Simulation summary

Compound	Symmetry	Case	Functional	Remark	Result
gaseous RuHCl	-	name: chlorohydridoruthenium	ωB97M-V without VV10//ωB97X-D3(BJ)	a ground state's spin is unsure	dipole moment 1.77 D
rhombohedral BaNi12B6	R-3m, No. 166	r2SCAN structure	PBEsol + Boltzmann transport with a constant mean free path	not checked against measurements	transverse orbital magnetoresistance Δρ/ρ (averaged over three axes, with field times mean free path at 100 T nm) 2.4 %; transverse orbital magnetoresistance Δρ/ρ (averaged over three axes, with field times mean free path at 1000 T nm) 49 %; longitudinal orbital magnetoresistance Δρ/ρ (averaged over three axes, with field times mean free path at 100 T nm) 1.1 %; longitudinal orbital magnetoresistance Δρ/ρ (averaged over three axes, with field times mean free path at 1000 T nm) 19 %
dissociation of adsorbed CH3 into adsorbed CH2 and H on Co(0001)	-	-	optB88-vdW//rev-vdW-DF2	not checked against measurements	reaction energy (each species adsorbed separately) 0.14 eV
alpha-Al2O3	R-3c	Si on Al's site next to a vacancy of O, charge 0, spin 1/2, about C1 symmetry, nucleus: Si with 3 O at 1.78 to 1.93 Å, part of the defect and with the most spin	DD-PBE0 on HSE06 geometries	this charge is never the stable one	net spin on the atom (in its Voronoi cell) 0.251 electrons
surface reaction SiH3OCH(CH2N(CH3)2)(CH3)(ads) → dmap(ads) + SiH3(ads) on Ni/Si-terminated NiSi(111)	-	dmap: 1-dimethylamino-2-propoxide	optB88-vdW//rev-vdW-DF2	not checked against measurements	reaction energy (each species adsorbed separately) -1.17 eV
amorphous Si3N4 (4.3 NH2 and 4.3 NH per nm²) relative to amorphous SiO2 (4.1 OH per nm²)	-	initial uptake of RuO4 with no inhibitor, precursor at 10 Pa	transition-state theory on optB88-vdW//r2SCAN+rVV10 (no better than guessing on published processes)	r2SCAN+rVV10 missed its lab check on sticking probabilities; first steps on ideal surfaces, not a film's selectivity; one patch of a glass that a learned potential made; the limits are for a further step that takes 1 s or no time; the slab has a lower form; this approach missed its lab check on selectivity	lower limit of log10 of the uptake rate on Si3N4 over that on SiO2 (150 °C) 2.2; lower limit of log10 of the uptake rate on Si3N4 over that on SiO2 (250 °C) 1.7; lower limit of log10 of the uptake rate on Si3N4 over that on SiO2 (350 °C) -0.2; upper limit of log10 of the uptake rate on Si3N4 over that on SiO2 (150 °C) 14.3; upper limit of log10 of the uptake rate on Si3N4 over that on SiO2 (250 °C) 13.7; upper limit of log10 of the uptake rate on Si3N4 over that on SiO2 (350 °C) 13.6
zinc-blende SiGe	F-43m	interstitial Mg, an ordered alloy, in the lowest form on its migration path	HSE06	not checked against measurements	relaxation volume (charge +2, Fermi level at the valence band top) 16.1 Å³; relaxation volume (charge +2, Fermi level at the conduction band bottom) 10.5 Å³
low-cristobalite SiO2(101) (single-silanol coverage: 4.9 nm⁻²)	-	band of the torsion of OH bonded to Si (one mode per cell) at the reacting site after the step O-H* + SiMe2(NMe2)2 → O-SiMe2(NMe2)* + HNMe2, 1.6 nm² cell	r2SCAN+rVV10	not checked against measurements; the product may have lower forms	infrared intensity (per cell, field normal to the surface) 8.7 km/mol
Al(CH3)Cl adsorbed on Mo(111)	-	-	rev-vdW-DF2	some starts fell apart, so it may be short-lived	shortest bond from adsorbate Al to surface Mo 2.65 Å; shortest bond from adsorbate C to surface Mo 2.29 Å; shortest bond from adsorbate Cl to surface Mo 2.50 Å; Al-C bond length within the adsorbate 2.18 Å; longest C-H bond length within the adsorbate 1.12 Å; Al-Cl bond length within the adsorbate 2.36 Å
amorphous SiBCN containing 8 atomic percent hydrogen (modeled as Si28B24N54C8H10)	-	reaction Si-N + H2O → Si-OH + H-N of one molecule with one Si-N bond, at one 1.86 Å bond picked for a low transition state, with the attacked Si bonded to 3 N and 1 C, and the leaving N to 3 Si at angles of 107° and 119° to the bond	PBE0-D3(BJ) on r2SCAN+rVV10 geometries	not checked against measurements; the glass is a bond-switching model; this glass's gap and easiest reactions may be those of defects	energy of the molecule beside the bond before it reacts (relative to the free gas and the empty glass) -0.82 eV
isolated slab with 2 metal-atom layers built from bulk P21/c Hf0.5Zr0.5O2 in the (-111) orientation	-	Hf and Zr in alternate planes, with 4 × (O replaced by 2 F) on each face per 44 Å² cell	r2SCAN+rVV10	not checked against measurements; it may have no barrier to the lower form; only metastable	change from the bulk in the spacing between cation layers 1 and 2 (counted from the face with the higher vacuum level) 6.7 %
4H-SiC	-	F(i)-v(Si) complex, 4H polytype, charge -2, spin 1/2, on the quasi-cubic site of Si, about Cs symmetry, nucleus: C with 3 Si at 1.77 Å, 3.55 Å from the atom with the most spin, mean of 2 alike	r2SCAN on HSE06 geometries	in a test radical the isotropic part was over 25% off the all-electron value	isotropic ¹³C hyperfine coupling a 12.7 MHz; axial ¹³C hyperfine coupling b (A∥ = a + 2b) 6.45 MHz